With ωB97M-V/C-PCM//B3LYP-D4, we obtain for the aqueous cleavage of the Si-C bond of Si(OH)3-C≡CH (a cluster model of a low-k film, as made or after a plasma) by water (3 further explicit waters, in pure water, associative path) (remark: this method missed its lab check; the change with temperature is unreliable) a log10 of the Eyring rate per bond in s⁻¹ (80 °C, in pure water) of -5.8 and a log10 of the Eyring rate per bond in s⁻¹ (160 °C, in pure water) of -4.0.
With ωB97M-V/C-PCM//B3LYP-D4, we obtain for the aqueous cleavage of the Si-O bond of Si(OH)2-O in the ring Si(OH)2O(SiH2O)4 (a cluster model of SiO2) by water (helped by H3PO4) (3 further explicit waters, etchant at 1 mol/L, associative path) (remark: this method missed its lab check; the change with temperature is unreliable) a log10 of the Eyring rate per bond in s⁻¹ (80 °C, 1 mol/L of etchant) of -3.7 and a log10 of the Eyring rate per bond in s⁻¹ (160 °C, 1 mol/L of etchant) of -2.8.
Calculations on Ge–Si bond cleavage in Ge(SiH₃)(OH)₂-SiH₃ (a cluster model of SiGe) by H₂F₃⁻ in aqueous solution (3 further explicit waters, etchant at 1 mol/L, direct path with no adduct) with PBE0-D3(BJ)/SMD//B3LYP-D4 (remark: this method missed its lab check; the change with temperature is unreliable; ωB97M-V's barriers for Ge and SiGe are far above those from measured etch rates) yield a log10 of the Eyring rate per bond in s⁻¹ (80 °C, 1 mol/L of etchant) of -9.1.
With ωB97M-V/C-PCM//B3LYP-D4, we obtain for Al silicate Si-O scission by F⁻(aq) (cluster model Si(OH)₃-OAl(OH)₂(H₂O)) (3 further explicit waters, etchant at 1 mol/L, associative path) (remark: this method missed its lab check; the change with temperature is unreliable; the metal has fewer neighbors than in many solids, so may react far more easily than its film; the metal may hold too few waters; forms with a further bridge, which can be much lower, were left out) a log10 of the Eyring rate per bond in s⁻¹ (80 °C, 1 mol/L of etchant) of 3.0.
Calculations on the aqueous cleavage of the Si-O bond of Si(OH)3-OH by acetic acid (3 further explicit waters, etchant at 1 mol/L, associative path) with LC-ωPBE-D3(BJ)/SMD//B3LYP-D4 (remark: this method missed its lab check; the change with temperature is unreliable) yield a log10 of the Eyring rate per bond in s⁻¹ (80 °C, 1 mol/L of etchant) of 1.2.
Calculations on the cleavage of the Sn-O bond in Sn(OH)₃-OSi(OH)₃ (a model cluster for Sn silicate) by aqueous H₃PO₄ (3 further explicit waters, etchant at 1 mol/L, a path on which the metal first binds the new group) with ωB97M-V/C-PCM//B3LYP-D4 (remark: this method missed its lab check; the change with temperature is unreliable; the vibrations don't confirm a saddle; the metal has fewer neighbors than in many solids, so may react far more easily than its film; the metal may hold too few waters; ωB97M-V's barriers on metals are below measured ones; forms with a further bridge, which can be much lower, were left out) yield a log10 of the Eyring rate per bond in s⁻¹ (80 °C, 1 mol/L of etchant) of 6.8 and a log10 of the Eyring rate per bond in s⁻¹ (160 °C, 1 mol/L of etchant) of 8.0.
Calculations on the aqueous cleavage of the In-O bond of In(OH)2(H2O)-OGa(OH)2(H2O) (a cluster model of an oxide of In, Ga, Zn or Sn, such as IGZO or ITO) by F⁻ (3 further explicit waters, etchant at 1 mol/L, a path on which the metal first binds the new group) with PBE0-D3(BJ)/SMD//B3LYP-D4 (remark: this method missed its lab check; the change with temperature is unreliable; the metal has fewer neighbors than in many solids, so may react far more easily than its film; the metal may hold too few waters; ωB97M-V's barriers on metals are below measured ones; forms with a further bridge, which can be much lower, were left out) yield a log10 of the Eyring rate per bond in s⁻¹ (80 °C, 1 mol/L of etchant) of 8.5.
Calculations on the reaction in water of the OH⁻ anion with the silicon nitride model compound Si(OH)₃-N(SiH₃)₂ to break the Si–N bond (3 further explicit waters, etchant at 1 mol/L, associative path) with ωB97M-V/C-PCM//B3LYP-D4 (remark: this method missed its lab check; the change with temperature is unreliable; ωB97M-V's Si-N barriers are far below those from measured etch rates) yield a log10 of the Eyring rate per bond in s⁻¹ (80 °C, 1 mol/L of etchant) of 2.9.